Within r2SCAN, triclinic Na$_{2}$Be$_{2}$Ni$_{7}$ScAl$_{12}$O$_{36}$ in P1, no. 1 is found to have a volumetric mass density of 4.33 g/cm3, a ΔE vs. competing phases of 38 meV per atom and an E$_{coh}$ of 5.62 eV per atom.
Within r2SCAN+rVV10, WMoO5 in P-1 is found to have a volumetric mass density of 7.48 g/cm3, a ΔE vs. competing phases of 24 meV per atom, an E$_{coh}$ of 6.33 eV per atom and a D(E$_{F}$) of 0.16 per eV per atom.
monoclinic MnFeF$_{5}$ in C2/c, no. 15 was studied in HSE06, where its cell volume per atom equals 13.3 Å3/atom.
Within r2SCAN, orthorhombic Sn$_{2}$Si in Imm2, no. 44 is found to have a magnetic moment of 0.00 Bohr magnetons per atom.
orthorhombic Co$_{6}$B in Pbcm, no. 57 was studied in r2SCAN, where its maximum on-site magnetic moment equals 1.98 μ_B, its saturation magnetisation μ_0M_s equals 1.63 T, its magnitude of the spin polarization at the Fermi level equals 60 % and its min(E$_{non}$-FM) − E$_{FM}$ equals 119 meV per magnetic atom.
RhPS in Pca21 was studied in r2SCAN, where its shear modulus equals 113 GPa and its Young's modulus equals 278 GPa.
monoclinic Co$_{3}$In in P2$_{1}$/m, no. 11 was studied in r2SCAN, where its cell volume per atom equals 14.4 Å3/atom.
CdMn3Ti2O8 in C2221 was studied in r2SCAN+U, where its magnetic moment equals 0.00 Bohr magnetons per atom.